First-principles data

RuIr2Si2 (No. 164)
functional: LDA
DOS within ~0.2 eV of EF: 0.535 states/eV per atom

VCo3Al2 (No. 123)
functional: PBEsol+SOC
DOS within ~0.2 eV of EF: 0.755 states/eV per atom
largest single-site spin moment (m_max): 0.666 Bohr magnetons
largest orbital moment magnitude on any atom: 0.019 Bohr magnetons

HfPS (No. 129)
functional: SCAN
DOS within ~0.2 eV of EF: 0.260 states/eV per atom

ZrGe2 (Fddd), on the lattice of TaGe2
functional: HSEsol+SOC
DOS within ~0.2 eV of EF: 0.241 states/eV per atom

Sc3O (No. 167)
functional: r2SCAN+rVV10
DOS within ~0.2 eV of EF: 1.044 states/eV per atom

RhAs (No. 194)
functional: r2SCAN+SOC
DOS within ~0.2 eV of EF: 0.571 states/eV per atom
mean magnitude of the group velocity on the Fermi surface: 5.994 10⁵ m/s

AuAgAl2 (No. 123)
functional: r2SCAN
DOS within ~0.2 eV of EF: 0.254 states/eV per atom
isotropically averaged Drude plasma energy: 8.200 eV
ωp (basal plane): 9.221 eV
c-axis Drude plasma frequency: 5.630 eV
product of resistivity and electron mean free path, averaged over directions: 9.843 10⁻¹⁶ Ω m²
ρλ figure of merit for basal-plane transport: 7.922 10⁻¹⁶ Ω m²

Ni2Au (Fd-3m)
functional: AM05
DOS within ~0.2 eV of EF: 0.983 states/eV per atom

TiTa2Ru (I4/mmm)
functional: r2SCAN
DOS within ~0.2 eV of EF: 0.618 states/eV per atom

Fe2RuIn3 (No. 123)
functional: WC
DOS within ~0.2 eV of EF: 1.084 states/eV per atom
near-EF spin polarization: -64.98 %
largest single-site spin moment (m_max): 2.033 Bohr magnetons

ZnIr2Sn2 (No. 164)
functional: HSE06
DOS within ~0.2 eV of EF: 0.294 states/eV per atom
G_Hill: 61.87 GPa
Hill-averaged Young's modulus: 164.8 GPa
elastic tensor component C11: 227.6 GPa
elastic tensor component C12: 127.2 GPa
elastic tensor component C13: 116.5 GPa

ScSb (No. 194), at a pressure of 1 GPa
functional: LDA
DOS within ~0.2 eV of EF: 0.251 states/eV per atom
mean magnitude of the group velocity on the Fermi surface: 5.170 10⁵ m/s

ScAl2Si2 (No. 164)
functional: HSE06
DOS within ~0.2 eV of EF: 0.297 states/eV per atom

ZrHfN2 (No. 51)
functional: LDA
DOS within ~0.2 eV of EF: 0.272 states/eV per atom

Sc2TiZn3 (No. 65)
functional: PBEsol
DOS within ~0.2 eV of EF: 1.004 states/eV per atom
near-EF spin polarization: -2.23 %
G_Hill: 47.58 GPa
Hill-averaged Young's modulus: 122.3 GPa
largest single-site spin moment (m_max): 0.132 Bohr magnetons
νH: 0.286

MgNi3S4 (No. 215), in the unit cell of MnNi3S4
functional: r2SCAN
DOS within ~0.2 eV of EF: 0.768 states/eV per atom

V3B4 (Immm), +2% uniaxial strain along [100]
functional: HISS
DOS within ~0.2 eV of EF: 0.267 states/eV per atom
strain energy Es: 6.908 meV/atom
uniaxial stress (tension positive): 13.51 GPa

ReB2 (No. 166), +1.6% biaxial strain parallel to (10-10), zero out-of-plane strain
functional: LDA
DOS within ~0.2 eV of EF: 0.300 states/eV per atom

ZrVRu2 (No. 123)
functional: r2SCAN
DOS within ~0.2 eV of EF: 1.154 states/eV per atom
mean magnitude of the group velocity on the Fermi surface: 2.412 10⁵ m/s
product of resistivity and electron mean free path, averaged over directions: 9.487 10⁻¹⁶ Ω m²
ρλ figure of merit for basal-plane transport: 10.84 10⁻¹⁶ Ω m²
c-axis resistivity–mean free path product: 7.588 10⁻¹⁶ Ω m²

CoNi3Cu2 (No. 10)
functional: HSE06
DOS within ~0.2 eV of EF: 0.296 states/eV per atom
near-EF spin polarization: -21.91 %
largest single-site spin moment (m_max): 2.270 Bohr magnetons

HfNb2Mo3 (Cmmm)
functional: r2SCAN+D3(BJ)+SOC
DOS within ~0.2 eV of EF: 0.851 states/eV per atom

Mg2AlSn (No. 139)
functional: LDA
DOS within ~0.2 eV of EF: 0.388 states/eV per atom
mean magnitude of the group velocity on the Fermi surface: 12.46 10⁵ m/s

La2O (P4/mmm)
functional: LDA
DOS within ~0.2 eV of EF: 0.849 states/eV per atom
mean magnitude of the group velocity on the Fermi surface: 4.625 10⁵ m/s

Ti6ZnSb2 (No. 189)
functional: HSE06
DOS within ~0.2 eV of EF: 0.534 states/eV per atom

Sr2Au2GeSi (No. 99), in the unit cell of Sr2Rh2GeSi
functional: HSE06
DOS within ~0.2 eV of EF: 0.347 states/eV per atom

Mg2Sc2Cu (No. 139), -0.5% uniaxial deformation along [100]
functional: r2SCAN+rVV10
DOS within ~0.2 eV of EF: 0.645 states/eV per atom

AlSn3Cu2 (No. 42), -1.2% uniaxial deformation along [010]
functional: PBEsol+D3
DOS within ~0.2 eV of EF: 0.367 states/eV per atom

NaBaNb2O6 (No. 123)
functional: HSE06
DOS within ~0.2 eV of EF: 0.156 states/eV per atom

1T-MoTe2
functional: LDA
DOS within ~0.2 eV of EF: 0.407 states/eV per atom
mean magnitude of the group velocity on the Fermi surface: 3.213 10⁵ m/s

Zr3In (No. 194), in the unit cell of Ti3In
functional: mBEEF
DOS within ~0.2 eV of EF: 0.758 states/eV per atom

Hf2Ti2C3 (No. 139)
functional: AM05
DOS within ~0.2 eV of EF: 0.445 states/eV per atom

MgAuCuGa (F-43m)
functional: revTPSS
DOS within ~0.2 eV of EF: 0.218 states/eV per atom
mean magnitude of the group velocity on the Fermi surface: 12.65 10⁵ m/s